Calculated properties

r2SCAN+rVV10 gives a shorted metal/ferroelectric/metal capacitor with a tetragonal PbTiO3 (001) film (space group P4mm) between a SrO-ended SrRuO3(001) bottom contact and a Pd(001) top contact (17 cation planes thick, ending in TiO2, cubic perovskite SrRuO3 and fcc Pd strained to fit the film, abrupt single-domain model, polarized away from the top interface, planes counted from the interface that the polarization points away from) (remark: not checked against measurements) a plane-resolved DOS at E = EF in cation plane no. 13 of 0.072 per eV per cation, a plane-resolved DOS at E = EF in cation plane no. 14 of 0.0027 per eV per cation, a plane-resolved DOS at E = EF in cation plane no. 15 of 0.35 per eV per cation, a plane-resolved DOS at E = EF in cation plane no. 16 of 0.0046 per eV per cation and a plane-resolved DOS at E = EF in cation plane no. 17 of 0.28 per eV per cation.
r2SCAN+rVV10 gives a shorted metal/ferroelectric/metal capacitor with a tetragonal PbTiO3 (001) film (space group P4mm) between a SrO-ended SrRuO3(001) bottom contact and a Pt(001) top contact (17 cation planes thick, ending in TiO2, cubic perovskite SrRuO3 and fcc Pt strained to fit the film, abrupt single-domain model, polarized away from the top interface, reached by spontaneous reversal from the opposite polarity, planes counted from the interface that the polarization points away from) (remark: not checked against measurements) a plane-resolved DOS at E = EF in cation plane no. 13 of 0.11 per eV per cation, a plane-resolved DOS at E = EF in cation plane no. 14 of 0.0032 per eV per cation, a plane-resolved DOS at E = EF in cation plane no. 15 of 0.39 per eV per cation, a plane-resolved DOS at E = EF in cation plane no. 16 of 0.0049 per eV per cation and a plane-resolved DOS at E = EF in cation plane no. 17 of 0.33 per eV per cation.